First-principles data

We ran r2SCAN on near-interfacial V_O in an amorphous Hf0.5Zr0.5O2/SiO2 bilayer, both layers amorphous (at a depth of 1.2 Å in amorphous Hf0.5Zr0.5O2 from interface 1) (remark: one site in one model; a metastable level in HSE06; the same calculation in HSE06 missed its lab check) and found that its E(+1/0) − E_V, with E_V of amorphous Hf0.5Zr0.5O2 is 3.06 eV.